Computed values

We ran rev-vdW-DF2 on C in P63/mmc (graphitic structure, in shear on (10-10) along [-12-10], other stresses relaxed) (remark: the same calculation in r2SCAN+rVV10 missed its lab check; in r2SCAN+rVV10 an instability sets in before the peak) and found that its ideal shear strength (first maximum of the true stress) is 107.7 GPa. When the gas-phase reaction RuH2(PF3)4 → Ru(PF3)4 + H2 is calculated with a collision-limit estimate on ωB97M-V//PBE0-D3(BJ) with Lindemann falloff (remark: not checked against measurements), the upper-limit log10 k (k in s⁻¹) at 300 °C with 100 Pa of N2 as bath gas is 1.7. When substitutional Mn on an W site at the coincidence interface between tetragonal WSi2(110) and Si-terminated cubic 3C-SiC(111) (A = 0.71 nm² per solute, coincidence lattice of 4:9 surface meshes, azimuthal rotation 0.2°, SiC strained by -1.7% and -2.5%) is calculated with r2SCAN (remark: not checked against measurements; an idealized interface, with no sites tried inside the SiC; includes a transfer of charge that parted faces wouldn't have), the surface segregation energy from a substitutional site in bulk WSi2 to the SiC fracture surface (negative if favorable) is 0.03 eV. We ran r2SCAN on InAlP2 (P-4m2) with C on 6.25% of the P sites (1.4×10²¹ cm⁻³) (ordered alloy, periodic array of neutral dopants, at the undoped r2SCAN lattice, no spin-orbit coupling) (remark: the same calculation in HSE06 missed its lab check) and found that its computed Eg(charged) − Eg(neutral) for the undoped host with as many holes in jellium is 0.054 eV, its hole optical mass in the jellium-doped pure host at equal carrier density is 0.702 m_0 and its unscreened plasma energy of the undoped host at the same hole concentration with a jellium background is 1.63 eV. We ran RPBE on rescaled r2SCAN geometries on the bound He–vacancy pair, with the vacancy on the Ru site, in ruthenium dioxide in No. 136 (remark: not checked against measurements; run without spin, though r2SCAN would give the crystal moments) and found that its log10 of the vacancy-to-host-atom ratio at which half of the helium is trapped at 100 °C is -21.9, its log10 of the vacancy-to-host-atom ratio at which half of the helium is trapped at 400 °C is -12.3 and its log10 of the vacancy-to-host-atom ratio at which half of the helium is trapped at 800 °C is -7.9. When the splitting of adsorbed SiH3Cl into adsorbed SiH3 and one chlorine adatom on Si-terminated NbSi2(10-12) with silicon predeposited at an areal density of 13.7 atoms/nm² (1.53 nm² surface supercell) is calculated with harmonic transition-state theory on RPBE//rev-vdW-DF2 (remark: the layer has a lower arrangement that the search missed; the reactant is unbound in this method, so this means little), the base-10 logarithm of the forward reaction rate constant in s⁻¹ at 200 °C is 5.3, the base-10 logarithm of the forward reaction rate constant in s⁻¹ at 300 °C is 6.4 and the base-10 logarithm of the forward reaction rate constant in s⁻¹ at 400 °C is 7.3. When the reaction SiCH3* → CH3* + Si* on Si-terminated HfSi(210) (axes b < c < a) is calculated with rev-vdW-DF2 (remark: this method missed its lab check), the activation barrier relative to the adsorbed reactant is 0.69 eV. When a Si atom (in a molecule with no bond to the surface; bonded to O and 3 C) of intact adsorbed SiMe3(OEt) on hydroxyl-terminated α-Al2O3(0001) at a bridging OH coverage of 15.3 nm⁻² (surface concentration Γ = 0.73 nm⁻²) is calculated with r2SCAN ΔSCF on r2SCAN+rVV10 geometries (remark: not checked against measurements), the core-level Si 2p3/2 binding-energy shift (relative to Si bonded to O and 3 C in gaseous SiMe3(OEt)) is -0.52 eV, the initial-state part of the Si 2p3/2 shift (relative to Si bonded to O and 3 C in gaseous SiMe3(OEt)) is 0.23 eV and the final-state (screening) part of the Si 2p3/2 shift (relative to Si bonded to O and 3 C in gaseous SiMe3(OEt)) is -0.75 eV. When a silver–sodium defect pair (Ag(Zn)–Na(Zn)) in zinc oxide (charge -1, spin 1/2, about Cs symmetry, nucleus: Zn with 4 O at 1.92 to 1.97 Å, 3.27 Å from the atom with the most spin, mean of 2 alike) is calculated with r2SCAN on HSE06 geometries (remark: sensitive to the k-mesh; the isotropic part lacks core polarization), the ⁶⁷Zn isotropic hyperfine interaction A_iso is -7.64 MHz and the ⁶⁷Zn anisotropic hyperfine constant b (A∥ = a + 2b) is -0.96 MHz. We ran r2SCAN on a Ga vacancy near the interface of pseudomorphic Al0.25Ga0.75N on GaN(0001) (1.6 Å into the GaN from interface 2, the N face, (000-1), of GaN against Al0.25Ga0.75N, at a site bonded to 4 N) (remark: one site in one model; the same calculation in HSE06 missed its lab check) and found that its effective correlation energy U_eff at charge state -1 is 0.43 eV and its effective correlation energy U_eff at charge state -2 is 0.42 eV. When Ti on Hf's site next to interstitial N in monoclinic HfO2 in P21/c (net spin 1 μB at charge 0 and 0 μB at charge -1) is calculated with DD-r2SCAN (remark: one charge is never the lowest (negative U); the host also self-traps holes; such values missed their lab check), the emission FWHM at 0 K for hole capture in charge state -1 is 0.58 eV. When SiH2I2* → SiHI2* + H* (MnP-type RhSi(011), b < a < c, Si-terminated, precovered with 12.6 Si nm⁻²) (1.58 nm² surface supercell) is calculated with optB88-vdW//rev-vdW-DF2 (remark: the same calculation in rev-vdW-DF2 missed its lab check on clean surfaces' barriers; the search may have missed a lower arrangement of the layer; it binds differently on the clean surface; the clean surface's value is doubtful), the ΔETS relative to the clean surface (gas-phase reference for both) is 0.35 eV. When gas-phase ligand exchange between HfH2Cl2 and BH3 to form HfH3Cl and BH2Cl is calculated with PW6B95-D3(BJ)//ωB97X-D3(BJ) (remark: not checked against measurements), the enthalpy change of the reaction at 298 K is 118.6 kJ/mol. We ran transition-state theory on RPBE//r2SCAN+rVV10 on the reaction O-Si(SiCl3)Cl2* + H2 → O-SiH(SiCl3)Cl* + HCl (co-reactant's ligand exchange; following O-H* + Si2Cl6 → O-Si(SiCl3)Cl2* + HCl; the grafted Si is bonded to one O of the surface; SiCl3 = trichlorosilyl) on SiO2(101) (α-cristobalite, 4.9 single silanols/nm²) (1.63 nm² surface cell) (remark: r2SCAN+rVV10 missed its lab check on barriers) and found that its log_10 r for barrier crossing from the gas phase (r in s⁻¹ per unoccupied site, p = 1 Torr, T = 100 °C) is -25.8, its log_10 r for barrier crossing from the gas phase (r in s⁻¹ per unoccupied site, p = 1 Torr, T = 200 °C) is -19.5, its log_10 r for barrier crossing from the gas phase (r in s⁻¹ per unoccupied site, p = 1 Torr, T = 300 °C) is -15.4 and its log_10 r for barrier crossing from the gas phase (r in s⁻¹ per unoccupied site, p = 1 Torr, T = 400 °C) is -12.6. We ran HSE06 on r2SCAN+rVV10 geometries on non-polar orthorhombic (Pbcn) HfO2 with Al on 12.5% of the cation sites, Si on 6.25% of the cation sites and compensating vacancies on 3.12% of the O sites (stress-free, one quasi-random Hf26Al4Si2O62 cell) (remark: not checked against measurements) and found that its energy above the polar orthorhombic phase (Pca2_1) is -56.6 meV per formula unit. We ran HISS on self-trapped holes (a peroxide at charge +2) in amorphous In-Zn oxide (In:Zn = 5:1) (mean value for sites at the upper edge of the valence band) (remark: a learned potential made the glass; not checked against measurements, and a related check on crystals missed) and found that its (2+/0) level's depth below the conduction band minimum is 1.35 eV and its (2+/0) level relative to the valence band maximum is 1.45 eV.